Computed values

gaseous Ni(triaz)2, triaz: 1,3-diisopropyltriazenido by r2SCAN-D4//PBE0-D3(BJ) (remark: a ground state's spin is unsure; the program warned about an electronic state) => S–T gap (positive when the singlet is lower) 29.1 kJ mol⁻¹
α-cristobalite SiO2(101) with 4.9 single silanols per nm², reaction O-SiMe3* + H → O-SiMe2* + CH4 (ligand's removal by a hydrogen atom; following O-H* + SiMe3(NMe2) → O-SiMe3* + HNMe2; the grafted Si is bonded to one O of the surface), 1.63 nm² cell by transition-state theory on HSE06-D3(BJ)//r2SCAN+rVV10 (remark: not checked against measurements; a lower path may exist) => log10 of the reaction rate per free site in s⁻¹ from the gas at 1 Torr and 100 °C -10.0, log10 of the reaction rate per free site in s⁻¹ from the gas at 1 Torr and 200 °C -6.9, log10 of the reaction rate per free site in s⁻¹ from the gas at 1 Torr and 300 °C -4.9, log10 of the reaction rate per free site in s⁻¹ from the gas at 1 Torr and 400 °C -3.5
the gas-phase dissociative electron attachment e⁻ + SiHCl2 → SiCl2⁻ + H by B2GP-PLYP-D3(BJ)//ωB97X-D3(BJ) (remark: not checked against measurements) => thermodynamic energy threshold E_thr at 0 K 0.82 eV
gas-phase dissociative electron attachment e⁻ + BHEt2 → BEt2 + H⁻ by B2GP-PLYP-D3(BJ)//ωB97X-D3(BJ) (remark: not checked against measurements) => thermodynamic energy threshold E_thr at 0 K 3.82 eV
threefold-coordinated Ge atom with one dangling bond and three Ge neighbours, near the interface between GeO2 and Ge(001), 1.5 Å into the Ge from interface 2, total charge +1, reaction: Ge-H + H on an anion → bare Ge + H2 by DFT-HSE06 (remark: one path at one site in one model; the end is hardly a minimum; the reactants have a lower arrangement; not checked against measurements) => E_FS − E_IS 0.88 eV
electron-induced heterolytic cleavage ReOF4 → ReOF3⁺ + F⁻ in the gas phase by PBE0-D3(BJ)//ωB97X-D3(BJ) (remark: not checked against measurements) => thermodynamic energy threshold E_thr at 0 K 11.06 eV
bare Cu(111), reaction [C6H4N3]* + Ru(tmm)(CO)3 → [C6H4N3]Ru(tmm)(CO)2* + CO (Ru(tmm)(CO)3 = tricarbonyl(trimethylenemethane)ruthenium) at a full inhibitor layer of benzotriazole (bound by benzotriazole → C6H4N3* + ½ H2; 4.7 per nm²), less one molecule per cell,, 1.48 nm² cell, gas at 10 Pa by transition-state theory on optB88-vdW//r2SCAN+rVV10 (remark: not checked against measurements; with estimated vibrations) => activation energy of the reaction from the adsorbed state, from the local Arrhenius slope at 250 °C 2.28 eV, log10[k(250 °C)/s⁻¹] for the adsorbed precursor state reacting -9.0, lg(k_rev/s⁻¹), T = 250 °C 3.1, Arrhenius activation energy for desorption of the gaseous product at 250 °C 0.71 eV, lg(k_des/s⁻¹) for gaseous product desorption, T = 250 °C 7.2, log10 of the reactive sticking probability at 250 °C -20.5
the reaction NiO(acac)* → NiO* + acac* on Ni(111), acac: acetylacetonate by harmonic transition-state theory on RPBE//rev-vdW-DF2 (remark: the saddle has no imaginary mode on a rigid slab; DFT didn't follow the whole path) => log10 of the forward rate coefficient in s⁻¹ at 200 °C 1.1, log10 of the forward rate coefficient in s⁻¹ at 300 °C 3.0, log10 of the forward rate coefficient in s⁻¹ at 400 °C 4.4, log10 of the backward rate constant in site⁻¹ s⁻¹ at 300 °C and unit coverages 10.2
bixbyite In2O3(111) ALD starting surface with 3.4 bridging hydroxyls (OH) per nm², reaction O-H* + O-ZnEt* → (O)2Zn* + C2H6 (later ligand exchange; following O-H* + ZnEt2 → O-ZnEt* + C2H6; the grafted Zn is bonded to one O and one OH of the surface), 1.78 nm² supercell by r2SCAN+rVV10 (remark: the saddle covers only part of the step) => R(H-C) in the transition-state geometry, new bond 1.27 Å, R(Zn-O) in the transition-state geometry, new bond 2.95 Å, transition-state interatomic distance of the O–H bond broken in the reaction 1.47 Å, transition-state interatomic distance of the Zn–C bond broken in the reaction 2.11 Å, lower bound on the imaginary frequency of the transition state 749 cm^-1
interstitial H near the interface of Si3N4 on Si(001), 8.5 Å into the Si from interface 1, bonded to 2 Si at charge +1, bonded to 1 Si at charge -1 by DFT-HSE06 (remark: one site in one model; this method missed its lab check) => +1/-1 CTL with respect to the VBM of Si 0.86 eV, E_C − E_t (+1/-1, Si) 0.27 eV, +1/-1 CTL referenced to the VBM of amorphous Si3N4 2.43 eV, E_c − E(+1/-1), amorphous Si3N4 2.02 eV
hafnium(IV) silicate [#141], V(O), minimum-energy configuration at every charge state by DFT-r2SCAN (remark: not checked against measurements) => V_rel (q = 0) -3.3 Å³, dE_f/dε for biaxial strain in the (001) plane, tension positive, q = 0 47 meV/%, strain sensitivity of the defect formation energy under [100] uniaxial tensile stress, signed minimum over orientations (q = 0) 15 meV/%, dE_f/dε for uniaxial stress ∥ [100] (ε > 0 in tension, q = 0, max. over orientations) 29 meV/%
SiClBr⁺ + Br + 2e⁻ channel in electron ionization of gaseous SiClBr2 by CCSD(T)//ωB97X-D3(BJ) (remark: not checked against measurements) => thermodynamic energy threshold E_thr at 0 K 11.52 eV